First-principles data

crystal; system; method; density of states within about 0.2 eV of the Fermi energy [states/eV per atom]
2Ha-TaSe2; +1.6% uniaxial strain along [1-100]; SCAN; 0.789